Task: estimate the HSE06 result for a film with its surfaces parallel to the (110) planes of CoPt5 (≈8-Å-thick layer, film plane {100} in the underlying cubic frame, outermost Co exchanged for Ni).
Answer: work function 5.41 eV

Q: What does r²SCAN+SOC give for the (110) surface of ScHf4Zn5 (P4/mmm) (6.9 Å film)?
A: The work function is 4.25 eV.

Q: What does PBEsol give for a (11-20) slab of NTiV (P3m1, trigonal) (8.7 Å thin film)?
A: The work function is 3.37 eV.

Q: What does HSE03 give for a (100) slab of SZr (P4/nmm, tetragonal) (16.1 Å thin film)?
A: The work function is 3.28 eV.

Q: What does LDA give for the (001) surface of Mg3PdAu (Cmcm) (9.4 Å film)?
A: The work function is 4.35 eV.

Q: What does r²SCAN give for a film with its surfaces parallel to the (100) planes of In2Te (~9 Å thick, outermost In replaced by Tl)?
A: The work function is 3.61 eV.

Task: estimate the HSE06 result for a (11-20) slab of Rh4ScZnZr2 (R-3m, rhombohedral) (6.7 Å thin film).
Answer: work function 4.12 eV

Q: What does r²SCAN give for a (11-20) slab of Ag2AuPt (P-6m2, hexagonal) (8.4 Å thin film)?
A: The work function is 4.54 eV.

Q: What does HSEsol give for a (101) slab of Ag4Ca5Zn (P4/mmm, tetragonal) (3.6 Å thin film)?
A: The work function is 3.09 eV.

Task: estimate the AM05 result for a (110) slab of PtTa (Pmma, orthorhombic) (9.5 Å thin film).
Answer: work function 4.07 eV

Task: estimate the SG4 result for a film with its surfaces parallel to the (11-20) planes of CW2 (thickness ≈ 10 Å).
Answer: work function 3.73 eV

Task: estimate the LDA result for a (100) slab of Ba2Bi2Sn (P4/mbm, tetragonal) (16.8 Å thin film).
Answer: work function 3.20 eV

Q: What does HSEsol give for a (100) slab of CuHfTi (P4/nmm, tetragonal) (7.6 Å thin film)?
A: The work function is 3.42 eV.

Task: estimate the HSE06 result for a (110) slab of N3NbZr3 (Cmcm, orthorhombic) (12.6 Å thin film).
Answer: work function 2.98 eV

Q: What does mBEEF give for a (010) slab of GaNi2Y2 (Immm, orthorhombic) (13.2 Å thin film)?
A: The work function is 3.68 eV.

Q: What does PBEsol give for a (001) slab of perovskite O3RuY (5.1 Å thin film)?
A: The work function is 4.97 eV.

Task: estimate the r²SCAN result for a (10-10) slab of Al3PdRh2Zr3 (P-62m, hexagonal) (12.3 Å thin film).
Answer: work function 3.88 eV

Task: estimate the PBEsol result for a (10-10) film of ZrNiAuAl (about 11 Å thick).
Answer: work function 3.92 eV

Q: What does vdW-DF-cx give for the (010) surface of Y3CoTe (P21/m) (5.8 Å film)?
A: The work function is 2.16 eV.

Q: What does r²SCAN give for a (100) slab of MnTiV2 (Immm, orthorhombic) (8.8 Å thin film) (remark: doubtful)?
A: The work function is 3.77 eV.

Q: What does PBEsol give for a (11-20) slab of C3W2Zr2 (R-3m, rhombohedral) (7.8 Å thin film) (remark: doubtful: the cells may differ in a second way, such as a distortion that only some of them made, so their differences needn't come from the stated change)?
A: The work function is 3.50 eV.

Task: estimate the HSE06 result for a (010) slab of Al4NbNi2Ru3 (Amm2, orthorhombic) (6.3 Å thin film).
Answer: work function 4.78 eV

Task: estimate the AM05 result for the (010) surface of TiNbMoCo (Imm2) (4.3 Å film).
Answer: work function 3.49 eV

Q: What does r²SCAN+SOC give for a (10-10) slab of Au2Nb (P6/mmm, hexagonal) (4.0 Å thin film)?
A: The work function is 5.35 eV.

Task: estimate the HSEsol result for the (11-20) surface of LaIrZn (P-6m2) (4.3 Å film).
Answer: work function 2.95 eV

Q: What does PBEsol give for a (10-10) slab of Pt3Sn (P6_3/mmc, hexagonal) (9.8 Å thin film)?
A: The work function is 4.71 eV.

Task: estimate the N12 result for a Zr dopant on a Bi site (site 2 of 2) in a sheet of ordered Sn0.5Ge0.5Bi2Te4 (substitution level 1/8) (remark: doubtful).
Answer: work function 3.82 eV

Q: What does PBEsol give for a (001) slab of Cr2NiS4 (C2/m, monoclinic) (15.4 Å thin film)?
A: The work function is 5.23 eV.

Q: What does LDA give for a two-dimensional structure of ordered Hf0.5Zr0.5VS4 (C2/m, monoclinic) (1 monolayer)?
A: The work function is 6.08 eV.

Task: estimate the HSE06 result for a (010) slab of InSr3Zn (Cmcm, orthorhombic) (10.8 Å thin film).
Answer: work function 2.51 eV

Q: What does r²SCAN give for a (100) slab of Ir2LaScTi (I-4m2, tetragonal) (8.5 Å thin film)?
A: The work function is 3.24 eV.

Q: What does LDA give for a (100) slab of SiZr2 (I4/mmm, tetragonal) (9.7 Å thin film)?
A: The work function is 3.37 eV.